First-principles data

At the transition-state theory on rev-vdW-DF2//r2SCAN+rVV10 level, H2 adsorbed on a full inhibitor layer of hexafluoroacetylacetone (enol) (bound by Hhfac + OH* → C5HO2F6* + H2O; 0.7 per nm²) on methylated amorphous SiO₂ as a model for SiOCH, with 2.8 Si–CH₃ nm⁻² and 1.4 OH nm⁻² (1.45 nm² cell, gas at 10 Pa) (remark: r2SCAN+rVV10 missed its lab check on layers' densities and losses; one patch of a glass that a learned potential made; the slab may have a lower form) shows a log10 θ_mol,eq (fractional, non-reactive) at 250 °C of -7.3.